First-principles data

Within r²SCAN+U, trigonal MoInBaF6 in P-3 (remark: Some of its fitted couplings may be false, so none of these values can be relied on) is found to have a mean spins with what they induce (Mo) of 3 μB. Within r2SCAN meta-GGA, orthorhombic Zn5Pd2Mg5 in Immm is found to have an electrons per atom (filled shells, Pd 4d) of 9.6, a band centre from the Fermi level (filled shells, Pd 4d) of -3.42 eV, an electrons per atom (filled shells, Zn 3d) of 10 and a band centre from the Fermi level (filled shells, Zn 3d) of -7.52 eV.